DFT results

Formula  Space group  Case  Method  Result
InGa4N2As3  R3m  +2.4% uniaxial strain along [11-20]  r²SCAN  mean atomic volume 19.1 Å³ per atom
Mo15Ru  No. 221  cell parameters taken from Ta15Ru  r²SCAN  average DOS within approximately ±0.4 eV of the Fermi level 0.859 states/eV per atom
ordered Cs0.5Rb0.5BaP  No. 115  -  PBEsol  elastic stiffness coefficient c13 13.22 GPa; elastic stiffness coefficient c33 43.40 GPa; elastic stiffness coefficient c44 4.22 GPa; ν_VRH 0.355; longitudinal sound speed in the polycrystalline material 2.891 km s⁻¹; transverse acoustic velocity vT in polycrystalline form 1.369 km s⁻¹
LuNiGa2  No. 63  -  r²SCAN  mass density 9.518 g/cm³; ⟨dNN⟩ 2.540 angstrom; cell length a 4.056 angstrom; cell length b 9.815 angstrom; lattice parameter c 6.541 angstrom; mean Ga-site bond distance (CN = 12) 2.853 angstrom